* an O vacancy with added H near the interface of amorphous SiO2 on amorphous InGaZnO4, 5.6 Å into the amorphous SiO2 from interface 1: HISS (remark: one site in one model; a lower state of another sort isn't counted; not checked against measurements) binding energy (positive if bound) relative to a free H atom (Fermi level at the CBM of amorphous InGaZnO4) 3.92 eV